Computed values

Calculations on La2Al2Se (lanthanum aluminum selenide) in R-3m with HSE06 yield a mean density of states in a window of roughly ±0.2 eV centred on EF of 0.342 states/eV per atom.
Calculations on the (110) surface of MgVO3 in Cmcm (18.6 Å film) with PBEsol yield an E_vac − E_VBM of 3.9 eV.
With EV93, we obtain for a (11-20) surface slab of LaAuCu2 intermetallic (around 9 Å in thickness, indices relative to the ordered structure's axes, outermost Au exchanged for Zn) a work function Φ of 3.2 eV.
Calculations on neutral H_i in CuIO6Sr in P312 (supercell size: 27 atoms, reference: pure elements) with r²SCAN+D3(BJ)-ATM yield a formation energy E_f of -0.8 eV.
With r²SCAN, we obtain for Sc3ZnO in Pm-3m a Poisson's ratio (Voigt–Reuss–Hill average) of 0.194, a polycrystalline longitudinal elastic wave velocity vl of 7.092 km/s, a polycrystalline shear wave velocity of 4.369 km/s and a θD^el of 564.6 K.
Calculations on neutral Y_Sc (site 2 of 2) in YSc3Al2N6 (yttrium scandium aluminum nitride) in P2/m (supercell size: 24 atoms, reference: pure elements) with PET-OMat-S (machine-learned potential) yield a formation energy E_f of 0.6 eV.
Calculations on Pt_Ni (next to 4 Co, 4 Ir and 4 Ni) in MoIrCo3Ni3 intermetallic in P-4m2 (1 in every 12 substituted) with r²SCAN (remark: doubtful: it includes the strain energy of another functional's geometry) yield a substitution energy E_sub of 0.0 eV.
Calculations on Te_Br (site 3 of 5) in Li4CuBr5 (lithium copper bromide) in R3m (1 in every 15 substituted) with r²SCAN+rVV10 yield a substitution energy E_sub of 1.6 eV.
Calculations on the (11-20) surface of AlBNP in P3m1 (film 6.3 angstroms in thickness) with HSE06 yield a calculated minimum direct band gap of 2.759 eV.
Calculations on Sr2AgZn intermetallic in Amm2 with PBEsol yield a formation energy per atom of -0.2 eV atom⁻¹.
With PBEsol, we obtain for N_O (6-fold site) in Ba2Lu2O5 (barium lutetium oxide) in P4/mmm (1 in every 20 substituted) a total spin moment ms of the cell of 0.921 μB and a largest local spin magnetic moment μ_spin of 0.303 μB.
Calculations on AgAl7 intermetallic in Fm-3m with r²SCAN+D3(BJ) yield a mean density of states in a window of roughly ±0.4 eV centred on EF of 0.319 states/eV per atom.
With r²SCAN, we obtain for CaPtGe (calcium platinum germanide) in P21/c a smallest interatomic separation of 2.417 Å.
Calculations on neutral Al_Fe in WFe4Al intermetallic in F-43m (supercell size: 24 atoms, reference: pure elements) with SCAN (remark: doubtful: it includes the strain energy of another functional's geometry) yield a formation energy E_f of -0.6 eV.
Calculations on Li6Ce2BiAs3 in Cm with PBEsol yield a mass density of 5.497 g/cm^3, a mean nearest-neighbour distance of 2.656 Å, a lattice constant a of 15.89 Å, a length of lattice vector b of 4.336 Å, a c lattice constant of 7.520 Å and a β angle of the conventional unit cell of 118.2 degrees.
Calculations on the (100) surface of YRu2Ge2 (yttrium ruthenium germanide) in I4/mmm (film 6.3 angstroms in thickness) with BEEF-vdW yield a mean density of states in a window of roughly ±0.2 eV centred on EF of 0.736 states/eV per atom.
With HSE06, we obtain for VSnS4 (vanadium tin sulfide) in P21/c a mean density of states in a window of roughly ±0.4 eV centred on EF of 0.227 states/eV per atom, a spin polarization near EF of 22.46 % and a largest local spin magnetic moment μ_spin of 1.750 μB.
With MS-B86bl, we obtain for a (0001) surface slab of Ta2Nb5 intermetallic (slab thickness ca. 13 Å, Miller indices {111} in the underlying cubic lattice, Mo substitution at the outermost Ta positions) a mean density of states in a window of roughly ±0.2 eV centred on EF of 1.150 states/eV per atom.
Calculations on Si_Ga in TlGaF6 (thallium gallium fluoride) in R-3 (1 in every 4 substituted) with r²SCAN yield a calculated width of the largest electronic gap close to EF of 3.249 eV and a calculated energy gap between occupied and unoccupied states of 0.000 eV.
With PET-MAD-S 1.6 (machine-learned potential), we obtain for a neutral Zn-on-Mg antisite in Ca5MgZn2 in Fmmm (32-atom cell, from the pure elements) a formation energy E_f of -0.3 eV.
Calculations on Sn_V in vanadium in Im-3m (1 in every 32 substituted) with r²SCAN yield a mean density of states in a window of roughly ±0.4 eV centred on EF of 1.423 states/eV per atom.
Calculations on Ti5Ru in P4/mmm with MS1 (remark: doubtful: it includes the strain energy of another functional's geometry) yield a formation energy per atom of -0.2 eV atom⁻¹.
With DD-r²SCANH, we obtain for Al2As7B3Ga2 in I-4m2 a calculated width of the largest electronic gap close to EF of 1.418 eV and a calculated energy gap between occupied and unoccupied states of 1.418 eV.
With LDA, we obtain for the (010) surface of Ca2NiCuSn4 intermetallic in Amm2 (film 10.9 angstroms in thickness) a mean density of states in a window of roughly ±0.2 eV centred on EF of 0.480 states/eV per atom.